1. ZnBi2O6 (P-31m, #162), neutral Bi_{i} defect, cell size N_atoms = 27: HSE06 (remark: doubtful: the cells may differ in a second way, such as a distortion that only some of them made, so their differences needn't come from the stated change) calculated largest Eg near the Fermi energy 0.520 eV, calculated energy gap between occupied and unoccupied states 0.000 eV; vs observed: undoped ZnBi2O6 (P42/mnm): optical gap 1.7 eV (diffuse reflectance)
2. In4AlAsSb4 (P1, #1), Mg_{In} defect (site 2 of 4), on 1 of 12 sublattice sites: HSE06 calculated largest Eg near the Fermi energy 0.393 eV, calculated energy gap between occupied and unoccupied states 0.000 eV
3. GaAl4P4As (I-4, #82), Sb_{P} defect, on 1 of 16 sublattice sites: PBEsol calculated largest Eg near the Fermi energy 1.282 eV, calculated energy gap between occupied and unoccupied states 1.282 eV
4. KCrS2 (R3m, #160), Pt_{Cr} defect, on 1 of 7 sublattice sites: PBEsol calculated largest Eg near the Fermi energy 0.830 eV, calculated energy gap between occupied and unoccupied states 0.000 eV
5. K3InP2 (C2/c, #15), Te_{P} defect, on 1 of 8 sublattice sites: r2SCAN+D4 (remark: doubtful: the moment doesn't fit the electron count, so bands are partly filled on this k-mesh) calculated largest Eg near the Fermi energy 1.128 eV, calculated energy gap between occupied and unoccupied states 0.000 eV
6. GaAl7P3As5 (Pm), neutral As vacancy (site 4 of 5), 32-atom cell: PBEsol calculated largest Eg near the Fermi energy 0.693 eV, calculated energy gap between occupied and unoccupied states 0.034 eV
7. RbKAuSb (Amm2, #38), Sn_{Sb} defect (10-fold site), on 1 of 8 sublattice sites: HSE06 calculated largest Eg near the Fermi energy 0.572 eV, calculated energy gap between occupied and unoccupied states 0.531 eV, net spin magnetic moment per cell 1 μ_B, highest spin magnetic moment among all atomic sites 0.183 μ_B
8. Tl6SI4 (P4/mnc, #128), Cd_{Tl} defect (site 1 of 2), on 1 of 24 sublattice sites: HSE06 calculated largest Eg near the Fermi energy 1.013 eV, calculated energy gap between occupied and unoccupied states 0.783 eV, net spin magnetic moment per cell 1 μ_B, highest spin magnetic moment among all atomic sites 0.259 μ_B; vs observed: undoped Tl6SI4 (P4/mnc): band gap 2.1 eV